Simulation summary

the first transition state in the aqueous oxidation of the Si-Si bond of Si(SiH3)(OH)2-SiH3 (a cluster model of silicon) by H2O2 with HCl, 3 further explicit waters, etchant at 1 mol/L, its parts already together, multistep oxidation; at this point: Si-O forms and H transfer by B3LYP-D4/C-PCM → silicon–silicon separation along the bond to the leaving group 2.355 angstrom, imaginary frequency (absolute value) 405 cm^-1, forming Si–O bond distance 1.915 angstrom, angle between the forming bond and the leaving-group bond 91 degrees
first transition state in the aqueous cleavage of the Si-Si bond of SiH(OH)-Si on an edge of a ten-atom cage cut from silicon and capped with H, as on a (100) face (a cluster model of silicon) by water, 3 further explicit waters, in pure water, direct path with no adduct; at this point: Si-O forms, Si-Si breaks and 2 H transfers by B3LYP-D4/C-PCM → silicon–silicon separation along the bond to the leaving group 3.283 angstrom, imaginary frequency (absolute value) 389 cm^-1, forming Si–O bond distance 1.701 angstrom, angle between the forming bond and the leaving-group bond 176 degrees
first transition state in the aqueous oxidation of the Si-Si bond of SiH3-SiH3 (a cluster model of silicon) by HO2⁻, 3 further explicit waters, etchant at 1 mol/L, multistep oxidation; at this point: Si-O forms by B3LYP-D4/C-PCM → silicon–silicon separation along the bond to the leaving group 2.341 angstrom, imaginary frequency (absolute value) 64 cm^-1
second transition state in the aqueous oxidation of the Si-Si bond of Si(OH)F-Si on an edge of a ten-atom cage cut from silicon and capped with H, as on a (100) face (a cluster model of silicon) by peracetic acid, 3 further explicit waters, etchant at 1 mol/L, multistep oxidation; at this point: Si-O forms, Si-Si breaks, O-O breaks and H transfer by B3LYP-D4/C-PCM → silicon–silicon separation along the bond to the leaving group 2.432 angstrom, imaginary frequency (absolute value) 444 cm^-1